Simulation summary

Compound  System  Functional  Remark  log10 of the uptake rate ratio of W(110) to SiO2 at 150 °C  log10 of the uptake rate ratio of W(110) to SiO2 at 250 °C  log10 of the uptake rate ratio of W(110) to SiO2 at 350 °C
bare W(110) as against amorphous SiO2 with 4.1 × 10¹⁴ OH/cm²  initial uptake of (cyclopentadienyl)trimethoxohafnium after the inhibitor bis(dimethylamino)dimethylsilane (100 Pa; a layer with a one-molecule gap in each cell wherever it stays), precursor pressure of 10 Pa  transition-state theory on optB88-vdW//r2SCAN+rVV10 (no better than guessing on published processes)  r2SCAN+rVV10 missed its lab check on sticking probabilities; first steps on ideal surfaces, not a film's selectivity; one patch of a glass that a learned potential made; the slab has a lower form; this approach missed its lab check on selectivity; uptake on SiO2 is rough; uptake on W(110) may be too high  0.1  1.4  2.6